Calculated properties

Formula  Space group  Case  Method  Remark  Overall reaction energy per atom removed [eV]
bulk solid phase of AlF3  R-3c  etch reaction AlF3(s) + CO(g) → AlF3(CO)(g)  RPBE//r2SCAN+rVV10  only r2SCAN+rVV10 has a lab check's verdict  1.30
surface-fluorinated α-Al2O3(0001), 15.3 F nm⁻²  -  reaction Al* + 3 F* + H2(g) → Al vacancy + AlHF2(g) + HF(g) at a top Al atom (originally bonded to 3 O and 3 F), cell area 1.37 nm²  r2SCAN+rVV10  this method missed its lab check on which materials etch  6.48
HfF4(100) slab  -  reaction Hf* + 4 F* + 3 Sn(acac)2(g) → Hf vacancy + HfF(acac)3(g) + 3 SnF(acac)(g) at a top Hf atom (originally bonded to 6 F), cell area 1.52 nm²  RPBE//r2SCAN+rVV10  r2SCAN+rVV10 missed its lab check on which materials etch  0.08